A-type La2O3, N_O-Zr_La, charge +3, spin 1/2, on the O site with 4 La at a mean 2.39 Å, about C1 symmetry, nucleus: La with 6 O at 2.33 to 2.74 Å and 1 N at 2.57 Å, 2.57 Å from the atom with the most spin by PBEsol on HSE06 geometries → integrated spin magnetization in the atom's Voronoi volume -0.001 electrons
monoclinic HfO2 [P21/c], W on Hf's site next to interstitial O, charge +1, spin 1/2, about C1 symmetry, nucleus: Hf with 8 O at 2.02 to 2.48 Å, 2.17 Å from the atom with the most spin by HSE06 hybrid DFT (remark: this charge is never the stable one) → integrated spin magnetization in the atom's Voronoi volume -0.013 electrons, l = 0 projected spin population in the atom's PAW sphere -0.001 electrons, spin-up minus spin-down p occupation in the atom's PAW sphere -0.001 electrons, d-orbital spin population in the atom's PAW sphere -0.013 electrons
Si, Au_Si-Te_Si, charge +1, spin 1, about C3v symmetry, nucleus: Te with 3 Si at 2.57 Å and 1 Au at 2.74 Å, part of the defect, 2.74 Å from the atom with the most spin by HSE06 hybrid DFT (remark: the ground state is unsure) → integrated spin magnetization in the atom's Voronoi volume 0.013 electrons, l = 0 projected spin population in the atom's PAW sphere -0.002 electrons, spin-up minus spin-down p occupation in the atom's PAW sphere -0.007 electrons, d-orbital spin population in the atom's PAW sphere 0.008 electrons
zinc-blende SiC, Fe_Si, 3C polytype, charge 0, spin 2, about C3v symmetry, nucleus: Fe with 4 C at 1.97 to 1.99 Å, part of the defect and with the most spin by PBEsol on HSE06 geometries (remark: may be spin-contaminated) → integrated spin magnetization in the atom's Voronoi volume 2.977 electrons